Calculated properties

Calculations on a vacancy of O next to interstitial H in HfSiO4 (I41/amd) (charge 0, spin 1/2, about Cs symmetry) with HSE06 (remark: this charge is never the stable one) yield a sum of H atomic spin populations of 0.21 electrons, a sum of Hf atomic spin populations of 0.51 electrons, a sum of O atomic spin populations of 0.20 electrons and a sum of Si atomic spin populations of 0.08 electrons.
Calculations on the La(Hf)–H(i) complex in baddeleyite-type HfO2 (charge -1, spin 1/2, about C1 symmetry) with r2SCAN on HSE06 geometries (remark: this charge is never the stable one) yield a sum of H atomic spin populations of 0.01 electrons, a sum of Hf atomic spin populations of 0.64 electrons, a sum of La atomic spin populations of 0.00 electrons and a sum of O atomic spin populations of 0.34 electrons.
Calculations on the Sn(Si)–H(i) complex in alpha-quartz SiO2 (P3221, No. 154) (charge 0, spin 1/2, about C1 symmetry) with HSE06 yield a sum of H atomic spin populations of 0.00 electrons, a sum of O atomic spin populations of 0.50 electrons, a sum of Si atomic spin populations of 0.01 electrons and a sum of Sn atomic spin populations of 0.49 electrons.
Calculations on a vacancy of O next to interstitial H in monoclinic ZrO2 (P21/c) (charge -2, spin 1/2, on the O site with 4 Zr at a mean 2.21 Å, about C1 symmetry) with HSE06 yield a sum of H atomic spin populations of 0.02 electrons, a sum of O atomic spin populations of 0.26 electrons and a sum of Zr atomic spin populations of 0.72 electrons.
With PBEsol on HSE06 geometries, we obtain for the Va(Zn)–H(i) complex in wurtzite ZnO (P63mc, No. 186) (charge +1, spin 1, about Cs symmetry) a sum of H atomic spin populations of 0.00 electrons, a sum of O atomic spin populations of 1.70 electrons and a sum of Zn atomic spin populations of 0.31 electrons.
With HSE06, we obtain for O on N's site next to interstitial H in Si2N2O (Cmc21) (charge -1, spin 1/2, about C1 symmetry) (remark: this charge is never the stable one) a sum of H atomic spin populations of 0.08 electrons, a sum of N atomic spin populations of 0.18 electrons, a sum of O atomic spin populations of 0.22 electrons and a sum of Si atomic spin populations of 0.51 electrons.